AlSb(110) surface without adsorbates, reaction Ga(C2H5)3(g) → Ga(C2H5)2* + C2H5* (dissociative adsorption; Ga(C2H5)2 goes to the Sb atom and C2H5 to the Al atom) at two bonded surface atoms (bare Al and bare Sb), 1.61 nm² supercell; r²SCAN+rVV10; R(Ga-Sb) in the transition-state geometry, new bond 2.66 angstrom; R(C-Al) in the transition-state geometry, new bond 2.06 angstrom; d(Ga–C) at the TS (bond cleaved) 2.60 angstrom; lower bound on the TS imaginary frequency 42 cm^-1